At the HSE06 hybrid DFT level, Sr2Cu2ZnO2S2 in I4/mmm shows a V/N of 15.9 Å^3/atom. According to r2SCAN meta-GGA, rhombohedral Ta-W-Al compound Ta$_{3}$W$_{3}$Al$_{2}$ in R32, rhombohedral has a V/N of 16.3 Å^3/atom. At the r2SCAN meta-GGA level, orthorhombic strontium nickel phosphide (SrNi$_{5}$P$_{2}$) in Immm, orthorhombic shows a V/N of 13.6 Å^3/atom. According to MACE-MPA-0 (machine-learned potential), tetragonal Mn-Co-Ni-Al compound Mn$_{3}$CoNi$_{4}$Al$_{8}$ in I4/mmm, tetragonal has a V/N of 12.3 Å^3/atom. According to DFT (PBEsol), Nb2Rh2AsP in P21/m has a V/N of 14.5 Å^3/atom. At the DFT (PBEsol) level, BaI2O6 in C2/c shows a V/N of 17.8 Å^3/atom. At the EAM (force field) level, tetragonal Ni-Al compound Ni$_{8}$Al in I4/mmm, tetragonal shows a V/N of 10.9 Å^3/atom. According to r2SCAN meta-GGA, orthorhombic cesium tribromide in Pnma, orthorhombic has a V/N of 40.4 Å^3/atom. At the DFT-LDA level, cubic lithium beryllium tin germanide (Li$_{8}$Be$_{4}$Sn$_{3}$Ge) in P-43m, cubic shows a V/N of 13.4 Å^3/atom. At the DFT (PBEsol) level, tetragonal V-Zn compound VZn$_{8}$ in I4/mmm, tetragonal shows a V/N of 13.7 Å^3/atom. According to r2SCAN meta-GGA, NbWMo in C2/m has a V/N of 16.4 Å^3/atom. According to HSE06 hybrid DFT, YLuCu2C2 in Fmmm has a V/N of 15.5 Å^3/atom. At the DFT (PBEsol) level, Mg5La4Y in P4/mmm shows a V/N of 29.2 Å^3/atom. At the DFT-LDA level, In3Al2P5 in C2/m shows a V/N of 18.3 Å^3/atom. According to r2SCAN meta-GGA, rhombohedral gallium aluminum phosphide (GaAlP$_{2}$) in R-3m, rhombohedral has a V/N of 20.8 Å^3/atom. At the rev-vdW-DF2 level, rhombohedral BiCuSeTe in R-3m, rhombohedral shows a V/N of 27.0 Å^3/atom.